DFT results

With PBEsol, we obtain for Hf-doped SrZrO3 perovskite (4 Hf replacing Zr per 8 f.u.) (single quasirandom atomic arrangement, relaxed to σ_ij = 0) (remark: not checked against measurements) an E_form from 0.5 perovskite-type SrZrO3 and 0.5 perovskite-type SrHfO3 of 0.8 meV per formula unit.